PBE0-D3(BJ)/SMD//B3LYP-D4 run on Ge(SiH3)2F-H + H2O2 reaction (aqueous Ge-H oxidation, cluster model of SiGe), 3 further explicit waters, etchant at 1 mol/L, multistep oxidation (remark: this method missed its lab check) finished: Gibbs energy of the reactant complex relative to the separated reactants (25 °C) = 24.5 kJ/mol, Gibbs energy of the first transition state relative to the separated reactants (Ge-O forms and 2 H transfers, 25 °C) = 62.1 kJ/mol, Gibbs energy of the intermediate relative to the separated reactants (adduct, 25 °C) = 62.7 kJ/mol, Gibbs energy of the second transition state relative to the separated reactants (Ge-O forms, H-O forms, Ge-H breaks and O-O breaks, 25 °C) = 128.9 kJ/mol, Gibbs energy of the product complex relative to the separated reactants (25 °C) = -355.2 kJ/mol
DFT-r2SCAN run on Rh substituting for W in amorphous Ta40W35Si25, mean over sites (remark: not checked against measurements; a learned potential made the glass; only 2 sites gave a value) finished: substitution energy (against bulk Rh and bulk W) = -1.16 eV
rev-vdW-DF2//r²SCAN+rVV10 run on C2H2 on amorphous SiO2 with 4.1 OH/nm², coverage 0.69 per nm², reacted: 1 of its C on 1 O, 1 of its C on 1 Si, inserted into a surface bond, and in the surface 1 Si-O bond opened (remark: the same calculation in r2SCAN+rVV10 missed its lab check; one small patch, and a learned potential made the glass; the surface is metastable, as it has a lower form; other products may be lower) finished: reactive adsorption energy from the gas (negative if exothermic) = -1.31 eV
DFT-HSE06 run on an O vacancy in amorphous InGaZnO4 of low density (5.53 g/cm³), 168-atom sample no. 7 (remark: a learned potential made the glass; not checked against measurements; the RPA puts such levels lower in energy; corrected for the glass's own relaxation) finished: transition level below conduction band (+2/0, between each charge's most stable site) = -0.03 eV